{"formula": "KRbLiHgF6", "sg": "I-4m2, No. 119", "xc": "r2SCAN", "electronic density of states near the Fermi level (within about 0.4 eV) [states/eV per atom]": 0.456}